Calculations on HfTiP (Pnma, no. 62) with r²SCAN yield a density of 8.87 g/cm³, an energy above competing phases of -83 meV/atom, a cohesive energy of 6.02 eV/atom and a states at Fermi level of 0.72 per eV per atom.

With r²SCAN, we obtain for ThCu5Al7 (Imm2) a density of 6.27 g/cm³, an energy above competing phases of 7 meV/atom, a cohesive energy of 4.23 eV/atom and a states at Fermi level of 0.22 per eV per atom.

With r²SCAN, we obtain for Ca2MnTaO6 (P2_1/m, no. 11) a density of 5.82 g/cm³, an energy above competing phases of 15 meV/atom and a cohesive energy of 6.27 eV/atom. Experimentally, CaMn0.5Ta0.5O3 (alloy, orthorhombic perovskite, Pnma) has a density of 5.811 g/cm³ (X-ray density).

Calculations on Sc4Ge3 (I-43d, no. 220) with r²SCAN yield a density of 4.69 g/cm³, an energy above competing phases of -3 meV/atom, a cohesive energy of 4.89 eV/atom and a states at Fermi level of 0.11 per eV per atom.

With r²SCAN, we obtain for Pr2SiN3 (Cmce, no. 64) a density of 6.68 g/cm³, an energy above competing phases of 29 meV/atom and a states at Fermi level of 0.26 per eV per atom.

With r2SCAN+rVV10, we obtain for Fe3Ni3B2 (P2_1, no. 4) a density of 7.95 g/cm³, an energy above competing phases of 68 meV/atom, a cohesive energy of 5.43 eV/atom and a states at Fermi level of 0.55 per eV per atom.

Calculations on Zr2O (P-3m1, no. 164) with r²SCAN yield a density of 6.83 g/cm³, a cohesive energy of 6.65 eV/atom and a states at Fermi level of 0.278 per eV per atom.

Calculations on Cu63Sn (Fm-3m, no. 225) with r²SCAN yield a density of 9.21 g/cm³, an energy above competing phases of 9 meV/atom, a cohesive energy of 3.88 eV/atom and a states at Fermi level of 0.30 per eV per atom.

With r2SCAN+rVV10, we obtain for LiPdAg3 (C2/c) a density of 9.17 g/cm³, an energy above competing phases of 14 meV/atom, a cohesive energy of 3.26 eV/atom and a states at Fermi level of 0.26 per eV per atom.

Calculations on Cu16HgCd7Si8S32 (Cm, no. 8) with HSE06 yield a density of 4.33 g/cm³ and an energy above competing phases of 0 meV/atom.

With r²SCAN, we obtain for BiCo2O6 (P-31m, no. 162) a density of 7.43 g/cm³, an energy above competing phases of 15 meV/atom, a cohesive energy of 4.30 eV/atom and a states at Fermi level of 0.56 per eV per atom.

With r²SCAN, we obtain for CaZn11 (I4_1/amd, no. 141) a density of 6.78 g/cm³, an energy above competing phases of 3 meV/atom, a cohesive energy of 1.72 eV/atom and a states at Fermi level of 0.17 per eV per atom.